Simulation summary

The band of the Ru-N stretch of NH bonded to N and Ru (one mode per cell) at the reacting site after the step O-Ru(EtCp)* + N2H4 → O-Ru(NHNH2)* + EtCpH (earlier: Ru(EtCp)(dmpd) binds at O-H and loses dmpd as Hdmpd; dmpd = 2,4-dimethylpentadienyl) on α-cristobalite SiO₂(101) with a single-silanol density of 4.9 nm⁻² (simulation cell of 1.6 nm²) was studied in r2SCAN+rVV10 (remark: the product may have lower forms; less sure, as it couples to atoms that were held), where its weight of the assigned motion in the band equals 67 %.